pristine Ru(0001), band of the rock of CH3 bonded to N (mixed with the antisymmetric N-C stretch of CH3 bonded to N; the 2nd highest in wavenumber of 3 such; 6 modes per cell) at the reacting site after the step Ti(NMe2)4 → Ti(NMe2)3* + NMe2*, slab model with a cell area of 1.0 nm² by DFT-PBEsol (remark: not checked against measurements; the product may have lower forms) → infrared band strength per cell for out-of-plane polarisation 2.2 km/mol
hydroxyl-terminated monoclinic HfO2(-111) with 2.3 terminal and 2.3 bridged OH per nm², band of the wag of H bonded to Hf and Si (mixed with the bend of OH bonded to two Hf; the lower in wavenumber of 2 such; one mode per cell) at the reacting site after the step O-H* + SiH3(NSi2H6) → O-SiH3* + disilazane, slab model with a cell area of 1.3 nm² by r2SCAN+rVV10 (remark: not checked against measurements; the product may have lower forms) → infrared band strength per cell for out-of-plane polarisation 12 km/mol
Si (001) (2×1 phase, H-capped elsewhere), band of the rock of BH2 bonded to two Si (one mode per cell) at the reacting site after the step BH3(g) → BH2* + H* (at neighbouring atoms of two dimers in one row (bare Si and bare Si)), slab model with a cell area of 2.4 nm² by r2SCAN+rVV10 (remark: not checked against measurements; the product may have lower forms) → infrared band strength per cell for out-of-plane polarisation 0.0 km/mol
hydroxylated α-cristobalite SiO2(101) (single silanols, 4.9 OH/nm²), band of the bend of OH bonded to Hf and Si (one mode per cell) at the reacting site before the step O-HfCl3* + H2O2 → O-HfCl2(OOH)* + HCl (earlier: HfCl4 binds at O-H and loses Cl as HCl), slab model with a cell area of 1.6 nm² by DFT-PBEsol (remark: not checked against measurements) → infrared band strength per cell for out-of-plane polarisation 110 km/mol
pristine W(110), band of the antisymmetric C-H stretch of CH3 bonded to C (the higher in wavenumber of 2 such; 2 modes per cell) at the reacting site after the step Ru(dmbd)(CO)3 → Ru(dmbd)(CO)2* + CO* (dmbd = 2,3-dimethylbutadiene), slab model with a cell area of 1.1 nm² by DFT-PBEsol (remark: not checked against measurements; the product may have lower forms) → infrared band strength per cell for out-of-plane polarisation 2.1 km/mol
a-InGaZnO4 with 6.9 surface OH sites per nm², band of the antisymmetric deformation of CH3 bonded to C (6 modes per cell) at the reacting site after the step O-H* + Si(OEt)4 → O-Si(OEt)3* + EtOH, slab model with a cell area of 1.2 nm² by r2SCAN+rVV10 (remark: not checked against measurements; one small patch, and a learned potential made the glass; the product may have lower forms) → infrared band strength per cell for out-of-plane polarisation 7.1 km/mol
amorphous Si3N4 with 4.3 NH2 and 4.3 NH per nm², band of the antisymmetric N-H stretch of weakly hydrogen-bonded NH2 bonded to Hf and Si (one mode per cell) at the reacting site after the step N-H* + HfCl4 → N-HfCl3* + HCl, 1.2 nm² cell by rev-vdW-DF2 (remark: not checked against measurements; one small patch, and a learned potential made the glass; the product may have lower forms) → infrared band strength per cell for out-of-plane polarisation 5.4 km/mol
(001) facet of monoclinic ZrO2 hydroxylated to 7.5 bridging OH sites per nm², band of the O-H stretch of hydrogen-bonded OH bonded to two Zr (the lower in wavenumber of 2 such; one mode per cell) at the reacting site after the step O-H* + MoO2Cl2 → O-MoO2Cl* + HCl, slab model with a cell area of 1.1 nm² by rev-vdW-DF2 (remark: not checked against measurements; the product may have lower forms) → infrared band strength per cell for out-of-plane polarisation 1.7 km/mol
pristine Ir(111), band of the bend of CH bonded to two C and Ru (mixed with the bend of CH bonded to two C and Ir; the 2nd highest in wavenumber of 6 such; one mode per cell) at the reacting site after the step RuCp2 → Ru(C5H5)* + C5H5*, slab model with a cell area of 1.0 nm² by r2SCAN+rVV10 (remark: not checked against measurements; the product may have lower forms) → infrared band strength per cell for out-of-plane polarisation 0.0 km/mol
pristine Mo(110), band of the torsion of CH3 bonded to two Mo and Pt (mixed with the symmetric Mo-C stretch of CH3 bonded to two Mo and Pt; one mode per cell) at the reacting site after the step Pt(MeCp)Me3 → Pt(MeCp)Me2* + Me*, slab model with a cell area of 1.1 nm² by r2SCAN+rVV10 (remark: not checked against measurements; other bonds also changed, which the equation doesn't show; the product may have lower forms) → infrared band strength per cell for out-of-plane polarisation 0.1 km/mol
hydroxylated α-Al2O3(0001), with 15.3 bridging OH per nm², band of the antisymmetric Mo-O stretch of O bonded to two Al and Mo (mixed with the skeletal bend at Al bonded to six O; 2 modes per cell) at the reacting site after the step O-H* + (O)2MoF4* → (O)3MoF3* + HF (earlier: MoF6 binds at O-H and loses F as HF, then the grafted group loses F as HF to another O-H), 1.4 nm² cell by rev-vdW-DF2 (remark: not checked against measurements; the product may have lower forms; less sure, as it couples to atoms that were held) → infrared band strength per cell for out-of-plane polarisation 5.0 km/mol
adsorbate-free Ge(001)-(2x1), band of the scissor of BH2 bonded to two Ge (one mode per cell) at the reacting site after the step BH3(g) → BH2* + H* (at the two atoms of one dimer (bare Ge and bare Ge)), slab model with a cell area of 2.6 nm² by r2SCAN+rVV10 (remark: not checked against measurements; other bonds also changed, which the equation doesn't show; the product may have lower forms) → infrared band strength per cell for out-of-plane polarisation 8.8 km/mol
OH/H-terminated AlN(10-10) (one OH on each surface Al, one H on each surface N), band of the N-H stretch of weakly hydrogen-bonded NH bonded to three Al (the higher in wavenumber of 2 such; one mode per cell) at the reacting site after the step O-H* + MoO2Cl2 → O-MoO2Cl* + HCl, slab model with a cell area of 0.9 nm² by DFT-PBEsol (remark: not checked against measurements; the product may have lower forms; rough, from few k-points) → infrared intensity per cell, sum of the two in-plane polarizations 93 km/mol